Calculated properties

With HSEsol, we obtain for the (11-20) surface of NaYF4 in R-3m (5.7 Å film) an ionisation energy of 9.26 eV.